First-principles data

[RPBE] Ir/Ir(111), single adatom at an A-type step with alternating Ir and Mg edge atoms (remark: the same calculation in r2SCAN+rVV10 missed its lab check on metal adatoms; the adatom is metastable, as it's lower once it enters or rearranges the surface; the added element's arrangement is assumed): adsorption energy of the adatom attached to the step from the lower terrace, free-atom reference (negative = bound) = -6.070 eV